Simulation summary

Q: What does RPBE ΔSCF on r2SCAN+rVV10 geometries give for a C atom (bonded to H, 2 C and Ti; one of 10 alike) of gaseous dichlorobis(cyclopentadienyl)titanium (TiCp2Cl2) (isolated molecule)?
A: The vacuum-referenced C 1s core-level binding energy calibrated against one experimental peak is 290.41 eV and the shift in C 1s core ionisation energy relative to carbon attached to 4 H in CH$_{4}$ gas is -0.43 eV.